orthorhombic Sc$_{2}$NiPtGa$_{4}$ (Amm2, No. 38) was studied in r²SCAN, where its B$_{0}$ equals 125 GPa.

Within r²SCAN, Ca2Ni4InGe3 (P-4m2) is found to have a ρλ figure of merit along the worst transport axis of 20.8 ×10⁻¹⁶ Ω m².

Bi24V2O41 (P222) was studied in r2SCAN shifted to the HSE06 gap + SOC, where its calculated offset of the absorption onset above the band gap equals 0.27 eV, its direct-transition absorption onset at α = 10 × 10⁴ cm⁻¹ equals 3.68 eV, its absorption coefficient at 589 nm from direct transitions equals 0.00 per μm and its maximum theoretical PV efficiency for a 0.5-micrometer-thick absorber (direct absorption only) equals 7.3 %.

tetragonal Ca$_{3}$Mg (P4/mmm, No. 123) was studied in r²SCAN (remark: metallic, and in good metals electrons carry most of the heat), where its Pugh's ratio B/G equals 1.89, its speed of sound (longitudinal) equals 4.75 km/s, its transverse sound velocity equals 2.64 km/s, its average speed of sound equals 2.94 km/s, its Debye temperature (Θ$_{D}$) equals 262 K and its minimum lattice thermal conductivity κ$_{min}$ equals 0.50 W/m·K.